DFT results

## (0 0 1) YNiO3 surface (Pnma)
r2SCAN results
surface energy: 1.6 J/m2

## (0 1 2) K2AgVS4 surface (Fddd)
r2SCAN results
surface energy: 0.2 J/m2

## (11-21) CrCoAs surface (P-62m)
RPBE results
remark: on the CoAs side of (11−21), with the saddle 0.02 eV below the gas
barrier to splitting gaseous H2O in RPBE: 0.00 eV

## Zn2GeSiN4 (P2_1)
DD-RSH-CAM with spin-orbit coupling results
calculated band gap: 4.8 eV